{"compound": "[RuF3(OH)2(H2O)]⁻ in aqueous solution", "system": "octahedral triplet, two unpaired electrons", "method": "B3LYP-D4/C-PCM with no outer waters", "shortest Ru–F bond distance [Å]": 1.921, "maximum bond length r_max(Ru–F) [Å]": 2.007, "minimum Ru–OH bond distance [Å]": 1.918, "d_max(Ru–OH) [Å]": 1.945, "Ru–OH₂ distance [Å]": 2.142}